{"compound": "Si", "system": "Au_Si-Ge_Si complex, charge +1, spin 1, about Cs symmetry, nucleus: Au with 3 Si at 2.43 Å and 1 Ge at 2.57 Å, part of the defect and with the most spin", "method": "r²SCAN on HSE06 geometries", "remark": "transition-metal guests' couplings missed their lab check; the ground state is unsure; the orbital term is left out, and may be large", "¹⁹⁷Au isotropic hyperfine coupling constant [MHz]": -43.6, "b(¹⁹⁷Au) (A∥ = A_iso + 2b) [MHz]": -9.21}
{"compound": "amorphous Ga-Zn oxide (Ga:Zn = 1:5)", "system": "O atom (bonded to 1 Ga and 2 Zn; to 1 Ga and 3 Zn without the defect; 3.26 Å from the defect) at an O vacancy holding two H (charge 0; as two H on metals; the missing O was bonded to 2 Ga and 1 Zn; nearest metals Ga at 1.8 Å, Zn at 2.0 Å, Ga at 2.8 Å, Zn at 3.2 Å and Zn at 3.3 Å)", "method": "r2SCAN", "remark": "such values missed their lab check; a learned potential made the glass; includes a lasting rearrangement of the glass", "nuclear quadrupole coupling constant C_Q of ¹⁷O [MHz]": 2.95, "electric field gradient asymmetry parameter": 0.88}
{"compound": "polar orthorhombic (Pca21) ZrO₂", "system": "(011) film at 0% biaxial strain, uniform polarization reversal through the tetragonal structure", "method": "r²SCAN+rVV10", "mean anion shift relative to the cation sublattice [Å]": 0.576, "path-averaged effective charge of an anion [e]": -1.97}
{"compound": "4H-SiC", "system": "complex of a fluorine substitutional on carbon and a vanadium substitutional on silicon, 4H polytype, charge +3, spin 1/2, on the quasi-cubic site of C and the quasi-cubic site of Si, about C1 symmetry, nucleus: C with 3 Si at 1.86 to 1.89 Å and 1 V at 1.91 Å, 1.91 Å from the atom with the most spin", "method": "DD-PBE0 on HSE06 geometries", "A_iso(¹³C) [MHz]": -13.4, "¹³C anisotropic hyperfine parameter b (A∥ = a + 2b) [MHz]": 1.63, "Voronoi spin population of the atom [electrons]": -0.008}